At the PBEsol level, CdZn2SeTe2 (space group P3m1) shows a bulk modulus of 50 GPa.

At the SevenNet-l3i5 (machine-learned potential) level, BaSr5GaBiO2 (space group P4/mmm, no. 123) shows a bulk modulus of 29 GPa.

According to PBE, TiSiO4 (space group Cmmm) has a bulk modulus of 236 GPa.

According to GFN1-xTB (tight binding), AlAs has a bulk modulus of 67 GPa. When it is measured, the bulk modulus is 77.2 GPa.